The (310) surface of Co5SiB2 in I4/mcm was studied in r2SCAN meta-GGA, where its electron work function equals 4.76 eV.

Within the RPA on two polymorphs, potassium cyanide in R3m is found to have a random phase approximation correction to the energy above the starting structure of 0.0 meV per atom and an energy with respect to the starting phase in the random-phase approximation of 0.0 meV per atom.

Within r2SCAN meta-GGA, a (1 1 0)-oriented surface of Mo₂SiTi in P4₂/mmc is found to have an electron work function of 4.10 eV.

Within r2SCAN meta-GGA, Ba₃O₁₂SrTc₂Ti₂ in Pn3̄m is found to have a μ₀M (noncollinearity allowed) of 0.00 T and a net magnetic moment per magnetic atom with unconstrained spin directions of 0.00 Bohr magnetons.

Within r2SCAN+U+rVV10, Bi₂CoO₆Sn in P2₁/c is found to have a calculated band-gap energy of 2.81 eV.

Within HSE06 hybrid DFT, Sr3La3Al3Ti2ReO18 in Cm is found to have a density ρ of 6.45 g/cm³ and an energy above the lowest-energy combination of other phases of 28 meV per atom.

Within r2SCAN+U, MnO₃Tc in R3̄ is found to have a maximum magnetic moment on an individual atom of 4.06 Bohr magnetons, a μ0M of 0.41 T and an energy of the lowest non-ferromagnetic order relative to the ferromagnetic state of -174 meV per magnetic atom.

Within r2SCAN meta-GGA, MoO₃Y in Pnma is found to have a shear modulus G of 72 GPa and a Young's modulus of 191 GPa.

FeGaAlRhO6 in R3 was studied in r2SCAN+U, where its V/N equals 9.8 Å³ per atom.

Cr₂Cu₅Ga₃ in P4/mmm was studied in r2SCAN meta-GGA, where its V/N equals 13.1 Å³ per atom.

Within r2SCAN+rVV10, As₃In₃Sn₂ in R3m is found to have a net spin moment of 0.00 μ_B/atom.

GaNaSe₂ in I4/mcm was studied in r2SCAN+rVV10, where its shear modulus G equals 17 GPa and its Young's modulus equals 43 GPa.

In experiments on CoF3 (R-3c), the formation enthalpy is -811.2 kJ/mol (298 K). Within HSE06 hybrid DFT, CoF3 in C2/m is found to have a heat of formation of -2.25 eV atom⁻¹.

MnRu₂V in Fm3̄m was studied in r2SCAN meta-GGA, where its density ρ equals 9.53 g/cm³, its energy above the lowest-energy combination of other phases equals -6 meV per atom, its energy of cohesion equals 5.41 eV atom⁻¹ and its density of states at the Fermi level equals 0.62 per eV per atom.

Within r2SCAN+rVV10, AsBF₆ in P2₁2₁2₁ is found to have a net spin moment of 0.00 μ_B/atom.

Within HSE06 hybrid DFT, Ba₆F₂₅In₄NO in Pm is found to have a calculated minimum direct band gap of 3.12 eV.

AcRhO3 in Pnma was studied in r2SCAN meta-GGA, where its net spin moment equals 0.00 μ_B/atom.

As₂CoCsPd in I4̄m2 was studied in r2SCAN meta-GGA, where its V/N equals 24.4 Å³ per atom.

Ir₃Pt₃Zr₂ in P6₃/mmc was studied in r2SCAN meta-GGA, where its heat of formation equals -0.92 eV atom⁻¹.

BiCoS₅Y in P1̄ was studied in r2SCAN+rVV10, where its net spin moment equals 0.00 μ_B/atom.

zinc tin arsenide in R3m was studied in r2SCAN+rVV10, where its bulk elastic modulus equals 62 GPa.

Within HSE06 hybrid DFT, Bi₂Na₅O₁₀Y₃ in C2/m is found to have a calculated minimum direct band gap of 3.68 eV and a calculated SOC-corrected band gap of 3.07 eV.

BaCoO₄Pt in P2₁/m was studied in r2SCAN+U, where its maximum magnetic moment on an individual atom equals 2.60 Bohr magnetons, its μ0M equals 0.00 T and its energy of the lowest non-ferromagnetic order relative to the ferromagnetic state equals -1 meV per magnetic atom.

Within r2SCAN meta-GGA, BaGa₃La₅ in Pnma is found to have a heat of formation of -0.46 eV atom⁻¹.